First-principles data

compound & space group & functional & atomic volume [Å³ per atom] \\
\hline
Hg$_2$Si$_3$O$_8$ & P2$_1$/c, #14 & r2SCAN & 15.7 \\